Task: estimate the HSE06+D3 result for F12S2Si (R-3).
Answer: calculated band gap 7.35 eV

Task: estimate the DFT-r2SCAN result for Ba3OSn (Imma).
Answer: calculated band gap 0.00 eV

Q: What does r²SCANh give for Cd2GeSSeSn2Te3 (P3m1)?
A: The calculated band gap is 1.05 eV.

Task: estimate the DFT-HSE06 result for MgPb4Se5 (I4/m).
Answer: calculated band gap 1.28 eV

Task: estimate the r²SCANh result for Li2HfTiRhIrGeSi (R3m).
Answer: calculated band gap 2.11 eV

Task: estimate the DFT-HSE06 result for Hg3O2 (R32).
Answer: calculated band gap 2.10 eV

Q: What does r²SCAN+rVV10 give for K4Ba3Bi7O21 (P4/mmm)?
A: The calculated band gap is 0.00 eV.

Task: estimate the DFT-HSE06 result for AsSSbSe2 (P2_1/c).
Answer: calculated band gap 1.85 eV